We ran PBE0-D3(BJ)//ωB97X-D3(BJ) on the gas-phase dissociative electron attachment e⁻ + AlClBr → AlBr + Cl⁻ (remark: not checked against measurements) and found that its thermochemical threshold energy at 0 K is -0.39 eV.
When the gas-phase dissociative ionization e⁻ + InCl2(AsH3) → InCl(AsH3) + Cl⁺ + 2 e⁻ is calculated with CCSD(T)//ωB97X-D3(BJ) (remark: not checked against measurements), the thermochemical threshold energy at 0 K is 14.88 eV.